monoclinic HfO2 (P21/c), W on Hf's site next to interstitial H, net spin 1 μB at charge +2 and 2 μB at charge +1, in a metastable form at charge +1 / HSE06 hybrid DFT (remark: the pair isn't bound at some charges) / (+/2+) double donor level above the valence band: 3.29 eV / (+/2+) double donor level below the conduction band: 2.43 eV
4H-SiC, (V_Si + Ga_Si) complex, on the hexagonal site of Si and the quasi-cubic site of Si, net spin 3 μB at charge -2 and 2 μB at charge -3 / r2SCAN meta-GGA (remark: the spin is unsure; the pair isn't bound at some charges; this method missed its lab check) / (3-/2-) triple acceptor level above the valence band: 2.28 eV / (3-/2-) triple acceptor level below the conduction band: 0.33 eV
ZrHfO4 (Pc), (N_O + N_O) complex, an ordered alloy, in its lowest form at each charge / r2SCAN meta-GGA (remark: the spin is unsure; its two charges lie on unlike sites or axes; not checked against measurements) / (+/2+) double donor level above the valence band: 1.55 eV / linear pressure coefficient of ε(+2/+1) − E_VBM: -13 meV/GPa / shift per unit pressure of the (+2/+1) trap depth measured from the conduction band edge, EC − ET: 26 meV/GPa